DFT results

- HgGeSb2 in I-42d, no. 122, Si atom occupying a Ge lattice site, 1-in-10 replacement: r2SCAN substitution energy 0.1 eV
- Rb-Hg compound Rb5Hg19 in I4/m, no. 87, Cd atom occupying a Hg lattice site (4-fold site), 1-in-19 replacement: PBEsol substitution energy 0.3 eV
- brownmillerite dicalcium aluminate, Be atom occupying an Al lattice site (4-fold site), 1-in-8 replacement: HSE06 (remark: doubtful: it includes the strain energy of another functional's geometry) substitution energy 4.3 eV
- D03 Fe3Ga in Fm-3m, no. 225, In atom occupying a Fe lattice site (next to 4 Fe and 4 Ga), 1-in-24 replacement: r2SCAN substitution energy 1.1 eV
- copper niobium oxide Cu3Nb2O8 in P-1, no. 2, Ti atom occupying a Nb lattice site, 1-in-4 replacement: HSE06 (remark: not the ground state; doubtful: it includes the strain energy of another functional's geometry) substitution energy 1.3 eV
- Cu-In-Sn compound Cu4In3Sn in Pmm2, no. 25, Ga atom occupying an In lattice site (site 2 of 3), 1-in-12 replacement: PBEsol substitution energy 0.0 eV
- lead tin oxide Pb3SnO6 in R-3, no. 148, As atom occupying a Sn lattice site, 1-in-4 replacement: r²SCAN+rVV10 (remark: doubtful) substitution energy 1.8 eV
- strontium palladium gold silicide SrPdAuSi2 in I-4m2, no. 119, Ge atom occupying a Si lattice site, 1-in-10 replacement: PBEsol substitution energy 0.1 eV
- Mg2SiTe4 in I-42m, no. 121, Bi atom occupying a Si lattice site, 1-in-8 replacement: rev-vdW-DF2 (remark: doubtful: it includes the strain energy of another functional's geometry) substitution energy 0.8 eV
- ordered Hf0.75Ti0.25Al2 in R3m, no. 160, Nb atom occupying a Hf lattice site (next to 12 Al, 1 Hf and 3 Ti), 1-in-12 replacement: r²SCAN+SOC (remark: doubtful: it includes the strain energy of another functional's geometry) substitution energy 0.5 eV
- Y2CoS2Te2O14 in P-1, no. 2, Hf atom occupying an Y lattice site, 1-in-4 replacement: r²SCAN+rVV10 (remark: doubtful: it includes the strain energy of another functional's geometry) substitution energy 2.0 eV
- V-W-Fe compound V2WFe in Fm-3m, no. 225, Nb atom occupying a vanadium lattice site, 1-in-16 replacement: PBEsol substitution energy 0.5 eV
- strontium zinc antimonide SrZnSb2 in P4/nmm, no. 129, Y atom occupying a Sr lattice site, 1-in-8 replacement: r2SCAN substitution energy 0.2 eV
- magnesium molybdenum sulfide MgMo3S4 in P-1, no. 2, Se atom occupying a S lattice site (site 3 of 4), 1-in-16 replacement: r²SCAN+SOC (remark: doubtful: it includes the strain energy of another functional's geometry) substitution energy 0.4 eV
- chromium gallium carbide MAX phase in P6_3/mmc, no. 194, Ta atom occupying a Ga lattice site, 1-in-8 replacement: MACE-MPA-0 (machine-learned potential) substitution energy 0.2 eV
- Cu3AsS4 in P-43m, no. 215, Nb atom occupying a Cu lattice site, 1-in-12 replacement: PBEsol substitution energy -1.1 eV
- CeRu2P2 in I4/mmm, S substituting for P, 1 in 10: PET-OMat-S (machine-learned potential) substitution energy 0.9 eV
- magnesium tantalum nitride Mg2TaN3 in C2/m, no. 12, Mo atom occupying a Ta lattice site, 1-in-6 replacement: r2SCAN substitution energy 3.1 eV
- magnesium cyanamide in R-3m, no. 166, As atom occupying a N lattice site, 1-in-32 replacement: PBEsol substitution energy 4.4 eV
- alumina in Pm, no. 6, Cl atom occupying an O lattice site (site 8 of 9), 1-in-18 replacement: HSE06 (remark: doubtful: it includes the strain energy of another functional's geometry) substitution energy 5.4 eV
- MgYCu4 in F-43m, Pt substituting for Cu, 1 in 16: r2SCAN substitution energy -1.5 eV
- Mg2Ge2PAs3 in C2, no. 5, Sn atom occupying a Ge lattice site, 1-in-8 replacement: r2SCAN substitution energy -0.1 eV
- HfGa2-type TiAl2, Mo atom occupying an Al lattice site (next to 8 Al and 4 Ti), 1-in-16 replacement: r²SCAN+rVV10 substitution energy 0.7 eV
- strontium iridium oxide Sr2Ir3O8 in C2/m, no. 12, S atom occupying an O lattice site (site 3 of 3), 1-in-16 replacement: MACE-MPA-0 (machine-learned potential) substitution energy 1.9 eV